First-principles data

* freestanding (010)-oriented monoclinic HfO2 (P21/c) thin film with a thickness of 6 cation layers, with 4 H2O taken up on each face per 26 Å² cell: PBEsol on r²SCAN+rVV10 geometries (remark: not checked against measurements; some molecules are loosely bound and turn easily; sensitive to the arrangement of H) vacuum-level difference ΔE_vac between the two sides (absolute value) 0.00 eV
* a free-standing (110) film of 4 cation layers cut from rutile (P42/mnm) TiO2, 2×1 cell, with 2 H2O taken up on each face per 38 Å² cell: LDA on r²SCAN+rVV10 geometries (remark: not checked against measurements; sensitive to the arrangement of H) vacuum-level difference ΔE_vac between the two sides (absolute value) 0.00 eV
* freestanding (001)-oriented monoclinic ZrO2 (P21/c) thin film with a thickness of 6 cation layers, with 3 H2O taken up on each face per 27 Å² cell: HSE06 on r²SCAN+rVV10 geometries (remark: not checked against measurements; some molecules are loosely bound and turn easily; sensitive to the arrangement of H) vacuum-level difference ΔE_vac between the two sides (absolute value) 1.00 eV, ionization potential change ΔI compared with the bare slab (bulk valence band top to vacuum level, both faces averaged) -1.00 eV
* freestanding (010)-oriented monoclinic Hf0.5Zr0.5O2 (P21/c) thin film with a thickness of 6 cation layers, Hf and Zr in alternate planes, with 1 H2O taken up on each face per 27 Å² cell: r²SCAN on r²SCAN+rVV10 geometries (remark: not checked against measurements; sensitive to the arrangement of H) vacuum-level difference ΔE_vac between the two sides (absolute value) 0.23 eV
* a free-standing (-201) film of 6 cation layers cut from β (C2/m) Ga2O3, indexed on a 12.2 × 3.0 × 5.8 Å cell, 2×1 cell, with 2 H2O taken up on each face per 45 Å² cell: r²SCAN+rVV10 (remark: not checked against measurements; sensitive to the arrangement of H) vacuum-level difference ΔE_vac between the two sides (absolute value) 0.01 eV, ionization potential change ΔI compared with the bare slab (bulk valence band top to vacuum level, both faces averaged) -0.32 eV